## ZrTi3Zn4 in P4/mmm
r2SCAN results
unscreened plasma frequency: 1.42 eV
rms Fermi velocity ⟨v_F²⟩^(1/2): 2.61 ×10⁵ m/s
resistivity–mean free path product (ρλ): 67.4 ×10⁻¹⁶ Ω m²
minimum plasma energy ħω_p: 1.41 eV
max. plasma freq.: 1.42 eV
ρλ along the most favorable axis: 63.7 ×10⁻¹⁶ Ω m²

## Nb₂VRu in P4/mmm, tetragonal
r2SCAN results
unscreened plasma frequency: 5.19 eV
rms Fermi velocity ⟨v_F²⟩^(1/2): 5.55 ×10⁵ m/s
resistivity–mean free path product (ρλ): 10.9 ×10⁻¹⁶ Ω m²
minimum plasma energy ħω_p: 4.48 eV
max. plasma freq.: 5.51 eV
ρλ along the most favorable axis: 9.75 ×10⁻¹⁶ Ω m²